DFT results

[HSE] wurtzite AlN [P63mc], Li on Al's site next to Li on Al's site, charge -1, spin 1/2, about C1 symmetry, nucleus: N with 4 Al at 1.88 to 1.90 Å, 3.48 Å from the atom with the most spin (remark: the ground state is unsure): principal ¹⁴N hyperfine value (smallest in size) = 3.59 MHz, principal ¹⁴N hyperfine value (middle in size) = 3.61 MHz, principal ¹⁴N hyperfine value (largest in size) = 7.42 MHz, core-polarization part of the isotropic ¹⁴N hyperfine coupling = -1.08 MHz
[PBEsol on r2SCAN geometries] amorphous ZrO2 with one added Ni atom, mean of per-cell minimum-energy sites (remark: not checked against measurements; a learned potential made the glass): transition level above valence band (+3/+2) = 0.76 eV, transition level above valence band (+2/+1) = 1.82 eV, transition level above valence band (+1/0) = 2.31 eV
[HSE] amorphous In-Ga oxide (In:Ga = 1:5), O vacancy (charge +1; the missing O was bonded to 1 In and 2 Ga; nearest metals Ga at 1.5 Å, Ga at 2.0 Å, In at 2.5 Å, Ga at 3.3 Å and Ga at 3.6 Å) (remark: not checked against measurements; a learned potential made the glass): energy relative to the mean of the two neighbouring charge states (positive if this form is never stable) = 1.28 eV
[RPBE on rescaled r2SCAN geometries] CuAl2 [I4/mcm], free-standing 1.12 nm thick (101) film, 18 atomic layers, both faces Al-terminated and cut 0.34 Å above the next Cu layer, with 4.3 O atoms/nm² adsorbed in an ordered layer on the top face, 300 K, current along [1-1-1] (remark: not checked against measurements): ballistic conductance per width (Fermi level shifted by -0.2 eV) = 7.01 G₀/nm, ballistic conductance per width (Fermi level shifted by -0.1 eV) = 6.83 G₀/nm, ballistic conductance per width (Fermi level shifted by +0.1 eV) = 6.78 G₀/nm, ballistic conductance per width (Fermi level shifted by +0.2 eV) = 6.31 G₀/nm
[harmonic transition-state theory on RPBE//rev-vdW-DF2] dissociation of adsorbed Si2Cl6 into 2 adsorbed SiCl3 on the Si-terminated Mo3Si(110) surface precovered with 5.9 Br per nm², periodic surface cell of 1.35 square nanometres (remark: the layer rearranges into a higher form than its reference, and a lower one may exist; a lower path may have been missed; may be too fast, as any rise to the separated fragments isn't counted; further bonds break past the saddle; the reactant is unbound in this method, so this means little): log10 of the forward rate constant in s⁻¹ (200 °C) = -28.4, log10 of the forward rate constant in s⁻¹ (300 °C) = -21.3, log10 of the forward rate constant in s⁻¹ (400 °C) = -16.3
[DD-r2SCAN] HfO2 [No. 29], H interstitial defect complexed with a La substitutional on Hf (H_i–La_Hf), charge-state-specific ground-state geometry (remark: not checked against measurements): lowest principal value of the elastic dipole (positive if it expands the crystal) (charge -2, Fermi level at the valence band top) = 17.0 eV, middle principal value of the elastic dipole (positive if it expands the crystal) (charge -2, Fermi level at the valence band top) = 20.5 eV, highest principal value of the elastic dipole (positive if it expands the crystal) (charge -2, Fermi level at the valence band top) = 35.2 eV
[r2SCAN+rVV10] hydroxylated alpha-Al2O3 (0001) carrying 15.3 × 10¹⁴ bridging OH/cm², band of the symmetric C-H stretch of CH3 bonded to C (one mode per cell) at the reacting site after the step O-H* + Si(nPr)Cl3 → O-Si(nPr)Cl2* + HCl, slab model with a cell area of 1.4 nm² (remark: not checked against measurements; the product may have lower forms): infrared intensity (per cell, field normal to the surface) = 1.7 km/mol
[RPBE//rev-vdW-DF2] surface step Ni(PF3)4(ads) → Ni(PF3)3(ads) + PF3(ads) on Al/Ni-terminated NiAl(110) with a preadsorbed C2H5 coverage of 4.9 nm⁻², periodic surface cell of 1.64 square nanometres (remark: no saddle was found on the path): energy of the proposed path's top relative to the gas-phase reactant = 1.80 eV, energy of the proposed path's top less that on the clean surface, both relative to the gas = 0.14 eV
[r2SCAN+rVV10 on rev-vdW-DF2 geometries] adsorbate-free rutile-type TiO2(110), ordered monolayer of the phosphonic acid C11H26NO3P (R-PO(OH)2 → RPO3H* + H*, R = 11-aminoundecyl, H* on a surface anion), packing density 5.23 molecules/nm², 2 per supercell (remark: not checked against measurements; sensitive to the slab's thickness; not every molecule is bonded to the surface; protons moved, so the layer isn't quite the equation's product): reaction energy per molecule (from the uncoated surface and the gas, negative if favourable) = -3.05 eV
[transition-state theory with Eckart tunneling on ωB97M-V//ωB97X-D3(BJ)] formation of Nb(GeH2F)F4 from NbF5 and GeH2 via gas-phase insertion (remark: this method missed its lab check on rates; in ωB97M-V at 300 °C it's limited by collisions, so only an upper bound; overstated, as the saddle lies below the reactants; may be far slower at low pressure): log10 of the rate constant in cm³ molecule⁻¹ s⁻¹ (100 °C, high-pressure limit) = -9.5, log10 of the rate constant in cm³ molecule⁻¹ s⁻¹ (200 °C, high-pressure limit) = -9.5, log10 of the rate constant in cm³ molecule⁻¹ s⁻¹ (300 °C, high-pressure limit) = -9.5, log10 of the rate constant in cm³ molecule⁻¹ s⁻¹ (400 °C, high-pressure limit) = -9.6
[DFT-LDA] perovskite BaTiO3 with 2 Nd substituting for Ba and 1 Ba vacancy per 8 formula units, most favorable arrangement found, cell and ions relaxed, space group P4mm, referred to pseudo-cubic axes a ≤ b ≤ c (remark: not checked against measurements): lattice constant a = 3.887 Å, lattice constant b = 3.887 Å, lattice constant c = 3.916 Å, volume per formula unit = 59.16 Å³, mean bond angle at the anions that join octahedra = 170.8 degrees
[HSE] F-doped amorphous Ga-Zn-O (one F_O, Ga:Zn = 1:1), site-averaged, E_F at the CBM, relative to ½F2 and ½O2 (remark: a learned potential made the glass; not checked against measurements; some of its traps are shallow in r2SCAN, and may ionise in a larger cell): formation energy (charge -1) = 0.37 eV
[TASK on r2SCAN geometries] Mo-doped In2O3 (Ia-3, 4.8×10²⁰ cm⁻³, 1.56% of In sites substituted), periodically repeated neutral dopants, site with 6 O neighbors and point symmetry -3, r2SCAN lattice constants of the pristine host, no SOC (remark: not checked against measurements; another form is close in energy, and other methods may prefer it; dopant states pin the Fermi level, so the carrier count is an estimate): share of the conduction band edge on Mo = 14 %, spin splitting of the conduction band edge (minority minus majority) = -0.031 eV
[RPBE on rescaled r2SCAN geometries] Ru [No. 194], cleavage fracture on a (0001) plane decorated with Ta_Ru substitutional defects, Ta areal density 7.9 nm⁻², i.e. 1 per 2 in-plane primitive cells, uncharged cell, interlayer spacing 2.13 Å at the cut (remark: not checked against measurements): change in the rigid work of separation per Ta atom (from the pure crystal's) = -0.04 eV, peak traction (in rigid separation, estimated at r2SCAN's peak opening) = 33.6 GPa, relative change in the peak traction (from the pure crystal's, estimated at r2SCAN's peak opening) = -3.7 %
[r²SCAN] amorphous mixed oxide of indium, gallium and zinc in the atomic proportions 1:4:1, Ga atom (bonded to 4 O; 3.84 Å from the defect) at an O vacancy (charge 0; the missing O was bonded to 1 In and 3 Ga; nearest metals Ga at 1.5 Å, Ga at 2.0 Å, Ga at 2.4 Å, In at 2.5 Å and Ga at 3.2 Å) (remark: not checked against measurements; a learned potential made the glass; with the core hole its sign may differ): initial-state Ga 1s binding-energy shift (relative to its element's mean in the defect-free film) = 0.09 eV, initial-state Ga 1s binding-energy shift (relative to the same atom without the defect) = 0.03 eV
[optB88-vdW//rev-vdW-DF2] TaCp2N adsorbed on N-terminated ε-TaN(10-11) (remark: the same calculation in rev-vdW-DF2 missed its lab check; an adsorbate's ring lies on the surface, and has nearly left its metal): formation energy (against Ta(s), CH4(g), NH3(g) and H2(g)) = 6.74 eV